Computed values

Co2Cu3Al3 (Pmmm) by HSE (remark: doubtful) → enthalpy of formation -0.24 eV per atom
LiIrPb2O6 (R3) by r²SCAN → enthalpy of formation -1.19 eV per atom
WMo4Ge3 (I4/mcm) by PET-MAD-S 1.6 (machine-learned potential) → enthalpy of formation -0.05 eV per atom
Mo3Co2Cu3 (P-62m, No. 189) by MACE-MPA-0 (machine-learned potential) → enthalpy of formation 0.22 eV per atom
Sr2CuTeO6 (I4/m, No. 87) by GGA-PBEsol → enthalpy of formation -1.89 eV per atom
GeSnS2Te2 (P-3m1, No. 164) by rev-vdW-DF2 → enthalpy of formation -0.11 eV per atom
C4Br6 (C2/m) by DFT-LDA → enthalpy of formation 0.24 eV per atom
Ba2Cd4InSi3 (P-4m2, No. 115) by PET-OMat-S (machine-learned potential) → enthalpy of formation -0.22 eV per atom